{"formula": "hexagonal In3La10Sb3", "sg": "P-62m", "xc": "r2SCAN", "orbital-resolved DOS at EF for La 5d (eV⁻¹ per La atom)": 0.67, "orbital-resolved DOS at EF for La 4f (eV⁻¹ per La atom)": 0.056, "orbital-resolved DOS at EF for In 5s (eV⁻¹ per In atom)": 0.009, "orbital-resolved DOS at EF for In 5p (eV⁻¹ per In atom)": 0.58, "orbital-resolved DOS at EF for Sb 5s (eV⁻¹ per Sb atom)": 0.014, "orbital-resolved DOS at EF for Sb 5p (eV⁻¹ per Sb atom)": 0.068}
{"formula": "Mg3Pt2In", "sg": "Cmmm", "xc": "r2SCAN", "orbital-resolved DOS at EF for Pt 5d (eV⁻¹ per Pt atom)": 0.20, "orbital-resolved DOS at EF for In 5s (eV⁻¹ per In atom)": 0.079, "orbital-resolved DOS at EF for In 5p (eV⁻¹ per In atom)": 0.54}
{"formula": "Ba4GeSb", "sg": "Pnma", "xc": "r2SCAN", "orbital-resolved DOS at EF for Ba 5d (eV⁻¹ per Ba atom)": 0.14, "orbital-resolved DOS at EF for Ge 4s (eV⁻¹ per Ge atom)": 0.004, "orbital-resolved DOS at EF for Ge 4p (eV⁻¹ per Ge atom)": 0.094, "orbital-resolved DOS at EF for Sb 5s (eV⁻¹ per Sb atom)": 0.005, "orbital-resolved DOS at EF for Sb 5p (eV⁻¹ per Sb atom)": 0.020}
{"formula": "hexagonal Pb3NiLa5", "sg": "P6_3/mcm", "xc": "r2SCAN", "orbital-resolved DOS at EF for La 5d (eV⁻¹ per La atom)": 1.00, "orbital-resolved DOS at EF for La 4f (eV⁻¹ per La atom)": 0.079, "orbital-resolved DOS at EF for Ni 3d (eV⁻¹ per Ni atom)": 0.30, "orbital-resolved DOS at EF for Pb 6s (eV⁻¹ per Pb atom)": 0.014, "orbital-resolved DOS at EF for Pb 6p (eV⁻¹ per Pb atom)": 0.26}
{"formula": "monoclinic Y3Te2Se", "sg": "C2/m", "xc": "r2SCAN+rVV10", "orbital-resolved DOS at EF for Y 4d (eV⁻¹ per Y atom)": 0.65, "orbital-resolved DOS at EF for Te 5s (eV⁻¹ per Te atom)": 0.007, "orbital-resolved DOS at EF for Te 5p (eV⁻¹ per Te atom)": 0.059, "orbital-resolved DOS at EF for Se 4p (eV⁻¹ per Se atom)": 0.031}
{"formula": "tetragonal In4IrRh", "sg": "P4/mmm", "xc": "r2SCAN", "orbital-resolved DOS at EF for Rh 4d (eV⁻¹ per Rh atom)": 0.55, "orbital-resolved DOS at EF for Ir 5d (eV⁻¹ per Ir atom)": 0.58, "orbital-resolved DOS at EF for In 5s (eV⁻¹ per In atom)": 0.034, "orbital-resolved DOS at EF for In 5p (eV⁻¹ per In atom)": 0.32}
{"formula": "hexagonal ZnZrMg14", "sg": "P-6m2", "xc": "r2SCAN", "orbital-resolved DOS at EF for Zr 4d (eV⁻¹ per Zr atom)": 1.93, "orbital-resolved DOS at EF for Zn 3d (eV⁻¹ per Zn atom)": 0.003}
{"formula": "monoclinic CoV2Ti8", "sg": "C2/m", "xc": "r2SCAN", "orbital-resolved DOS at EF for Ti 3d (eV⁻¹ per Ti atom)": 0.71, "orbital-resolved DOS at EF for V 3d (eV⁻¹ per V atom)": 0.50, "orbital-resolved DOS at EF for Co 3d (eV⁻¹ per Co atom)": 0.28}
{"formula": "monoclinic CoTi4Zr", "sg": "C2/m", "xc": "r2SCAN", "orbital-resolved DOS at EF for Zr 4d (eV⁻¹ per Zr atom)": 0.57, "orbital-resolved DOS at EF for Ti 3d (eV⁻¹ per Ti atom)": 0.85, "orbital-resolved DOS at EF for Co 3d (eV⁻¹ per Co atom)": 0.35}
{"formula": "monoclinic PdRhBa2", "sg": "P2_1/m", "xc": "r2SCAN", "orbital-resolved DOS at EF for Ba 5d (eV⁻¹ per Ba atom)": 0.43, "orbital-resolved DOS at EF for Rh 4d (eV⁻¹ per Rh atom)": 0.69, "orbital-resolved DOS at EF for Pd 4d (eV⁻¹ per Pd atom)": 0.29}
{"formula": "CuMnGeS4", "sg": "Imma", "xc": "r2SCAN", "orbital-resolved DOS at EF for Cu 3d (eV⁻¹ per Cu atom)": 0.15, "orbital-resolved DOS at EF for Mn 3d (eV⁻¹ per Mn atom)": 0.69, "orbital-resolved DOS at EF for Ge 4s (eV⁻¹ per Ge atom)": 0.20, "orbital-resolved DOS at EF for Ge 4p (eV⁻¹ per Ge atom)": 0.027, "orbital-resolved DOS at EF for S 3p (eV⁻¹ per S atom)": 0.28}
{"formula": "Y6AgGa5", "sg": "Cmmm", "xc": "r2SCAN", "orbital-resolved DOS at EF for Y 4d (eV⁻¹ per Y atom)": 0.63, "orbital-resolved DOS at EF for Ag 4d (eV⁻¹ per Ag atom)": 0.080, "orbital-resolved DOS at EF for Ga 4s (eV⁻¹ per Ga atom)": 0.030, "orbital-resolved DOS at EF for Ga 4p (eV⁻¹ per Ga atom)": 0.22}
{"formula": "rhombohedral Zn4MgY3", "sg": "R-3m", "xc": "r2SCAN", "orbital-resolved DOS at EF for Y 4d (eV⁻¹ per Y atom)": 0.93, "orbital-resolved DOS at EF for Zn 3d (eV⁻¹ per Zn atom)": 0.012}
{"formula": "cubic Ni7Zr4Ge6", "sg": "Im-3m", "xc": "r2SCAN", "orbital-resolved DOS at EF for Zr 4d (eV⁻¹ per Zr atom)": 0.97, "orbital-resolved DOS at EF for Ni 3d (eV⁻¹ per Ni atom)": 0.88, "orbital-resolved DOS at EF for Ge 4s (eV⁻¹ per Ge atom)": 0.027, "orbital-resolved DOS at EF for Ge 4p (eV⁻¹ per Ge atom)": 0.30}
{"formula": "tetragonal SnNi2Ti2", "sg": "P4_2/mnm", "xc": "r2SCAN", "orbital-resolved DOS at EF for Ti 3d (eV⁻¹ per Ti atom)": 0.71, "orbital-resolved DOS at EF for Ni 3d (eV⁻¹ per Ni atom)": 0.24, "orbital-resolved DOS at EF for Sn 5s (eV⁻¹ per Sn atom)": 0.011, "orbital-resolved DOS at EF for Sn 5p (eV⁻¹ per Sn atom)": 0.13}
{"formula": "Sr2Zn3In6", "sg": "P-62m", "xc": "r2SCAN", "orbital-resolved DOS at EF for Sr 4d (eV⁻¹ per Sr atom)": 0.46, "orbital-resolved DOS at EF for Zn 3d (eV⁻¹ per Zn atom)": 0.008, "orbital-resolved DOS at EF for In 5s (eV⁻¹ per In atom)": 0.039, "orbital-resolved DOS at EF for In 5p (eV⁻¹ per In atom)": 0.26}
{"formula": "rhombohedral Zr4YS8", "sg": "R-3m", "xc": "r2SCAN", "orbital-resolved DOS at EF for Y 4d (eV⁻¹ per Y atom)": 0.31, "orbital-resolved DOS at EF for Zr 4d (eV⁻¹ per Zr atom)": 0.73, "orbital-resolved DOS at EF for S 3p (eV⁻¹ per S atom)": 0.091}
{"formula": "trigonal NiTaP8", "sg": "P-31c", "xc": "r2SCAN", "orbital-resolved DOS at EF for Ta 5d (eV⁻¹ per Ta atom)": 1.60, "orbital-resolved DOS at EF for Ni 3d (eV⁻¹ per Ni atom)": 0.24, "orbital-resolved DOS at EF for P 3p (eV⁻¹ per P atom)": 0.18}
{"formula": "monoclinic CrTeSe4", "sg": "P2/m", "xc": "r2SCAN+rVV10", "orbital-resolved DOS at EF for Cr 3d (eV⁻¹ per Cr atom)": 0.20, "orbital-resolved DOS at EF for Te 5s (eV⁻¹ per Te atom)": 0.12, "orbital-resolved DOS at EF for Te 5p (eV⁻¹ per Te atom)": 0.029, "orbital-resolved DOS at EF for Se 4p (eV⁻¹ per Se atom)": 0.30}
{"formula": "orthorhombic NiTmGe3", "sg": "Cmmm", "xc": "r2SCAN", "orbital-resolved DOS at EF for Tm 5d (eV⁻¹ per Tm atom)": 0.40, "orbital-resolved DOS at EF for Ni 3d (eV⁻¹ per Ni atom)": 0.27, "orbital-resolved DOS at EF for Ge 4s (eV⁻¹ per Ge atom)": 0.023, "orbital-resolved DOS at EF for Ge 4p (eV⁻¹ per Ge atom)": 0.14}
{"formula": "rhombohedral Sc2SeS", "sg": "R3m", "xc": "r2SCAN", "orbital-resolved DOS at EF for Sc 3d (eV⁻¹ per Sc atom)": 0.24, "orbital-resolved DOS at EF for Se 4p (eV⁻¹ per Se atom)": 0.014, "orbital-resolved DOS at EF for S 3p (eV⁻¹ per S atom)": 0.010}
{"formula": "tetragonal Sn3In12Mg", "sg": "P4/mmm", "xc": "r2SCAN", "orbital-resolved DOS at EF for In 5s (eV⁻¹ per In atom)": 0.13, "orbital-resolved DOS at EF for In 5p (eV⁻¹ per In atom)": 0.29, "orbital-resolved DOS at EF for Sn 5s (eV⁻¹ per Sn atom)": 0.088, "orbital-resolved DOS at EF for Sn 5p (eV⁻¹ per Sn atom)": 0.43}
{"formula": "monoclinic AuBiAgTe3", "sg": "P2_1/m", "xc": "r2SCAN+rVV10", "orbital-resolved DOS at EF for Ag 4d (eV⁻¹ per Ag atom)": 0.22, "orbital-resolved DOS at EF for Bi 6s (eV⁻¹ per Bi atom)": 0.051, "orbital-resolved DOS at EF for Bi 6p (eV⁻¹ per Bi atom)": 0.14, "orbital-resolved DOS at EF for Au 5d (eV⁻¹ per Au atom)": 0.10, "orbital-resolved DOS at EF for Te 5s (eV⁻¹ per Te atom)": 0.011, "orbital-resolved DOS at EF for Te 5p (eV⁻¹ per Te atom)": 0.64}
{"formula": "Ca3Au2Sn3", "sg": "Cmcm", "xc": "r2SCAN", "orbital-resolved DOS at EF for Ca 3d (eV⁻¹ per Ca atom)": 0.27, "orbital-resolved DOS at EF for Au 5d (eV⁻¹ per Au atom)": 0.094, "orbital-resolved DOS at EF for Sn 5s (eV⁻¹ per Sn atom)": 0.022, "orbital-resolved DOS at EF for Sn 5p (eV⁻¹ per Sn atom)": 0.48}